Computed values

We ran r2SCAN+rVV10 with HSE06 band edges on PbF2(111) deposited on hexagonal MoS2(0001) and found that its VBO (PbF2 − MoS2) is -1.57 eV and its CBO (PbF2 − MoS2) is 2.41 eV.
We ran r2SCAN+rVV10 on BaS3(001) with a Ti5Si4(001) overlayer and found that its shortest nearest-neighbor distance across the interface is 2.32 Å and its dipole potential step across the interface is -0.930 eV.
We ran r2SCAN+rVV10 on Ge(110) with a Sc2Te3(001) overlayer and found that its ideal work of separation is 1.17 J m⁻², its shortest nearest-neighbor distance across the interface is 2.66 Å and its dipole potential step across the interface is -0.220 eV.
When cubic TaN(100) with a Zr(10-11) overlayer is calculated with r2SCAN+rVV10, the ideal work of separation is 3.95 J m⁻², the shortest nearest-neighbor distance across the interface is 2.20 Å and the contact potential difference is 0.745 eV.